Simulation summary

TiAlAg2 (Cmcm) was studied in LAK (remark: doubtful: it includes the strain energy of another functional's geometry), where its formation energy referenced to the P63/mmc phases of TiAg3 and TiAl3 equals 26.49 meV/atom.
Within HSE06, monoclinic Ag3Al3Ti2 (Pm) (remark: doubtful: the cell and its end members may not have kept one structure) is found to have a formation energy referenced to the P63/mmc phases of TiAg3 and TiAl3 of -57.73 meV/atom.
Within PBEsol+SOC, orthorhombic AgAl5Ti2 (Amm2) (remark: doubtful: it includes the strain energy of another functional's geometry) is found to have a formation energy referenced to the P63/mmc phases of TiAg3 and TiAl3 of -49.92 meV/atom.